DFT results

When C_{N} (next to 3 Ge) in Sn3Ge3N8 [R3] (1 out of 16) is calculated with PBEsol, the total spin magnetic moment of the cell is 1 μ_B and the max. atomic spin moment ms is 0.355 μ_B.
When Sr2Ir3O8 [R-3m] is calculated with PBEsol, the atomic volume is 13.9 Å^3/atom.
We ran PBEsol on SbGe2 [P2] and found that its atomic volume is 21.6 Å^3/atom.
When InGaSSe [R3m] is calculated with PBE+D3(BJ), the orientationally averaged effective hole mass (harmonic average) is 0.281 m_e.